Computed values

r²SCAN+rVV10 with HSE06 band edges run on tetragonal AlGaSb2 (#115), copper atom occupying a gallium lattice site, alloy with an ordered atomic arrangement (remark: a charge may not be stable; this method missed its lab check) finished: most positive stable charge = 0.00 e